With PBE+U, we obtain for Cr1 O6 Pt1 Sr3 [No. 15] a largest local spin magnetic moment μ<sub>spin</sub> of 3.680 μB.
With r²SCAN, we obtain for NaCu2CrF7 [C2/c] a largest local spin magnetic moment μ<sub>spin</sub> of 2.890 μB.
With PBE+U, we obtain for Co1 Ni1 O2 [No. 166] a largest local spin magnetic moment μ<sub>spin</sub> of 2.734 μB.
With GGA-PBEsol, we obtain for LiCaCrF6 [P-31c] (+2.25% shear strain between [1-100] and [0001]) a largest local spin magnetic moment μ<sub>spin</sub> of 2.351 μB, an E(ε) − E(0) of 0.879 meV/atom and a shear stress component of 1.034 GPa.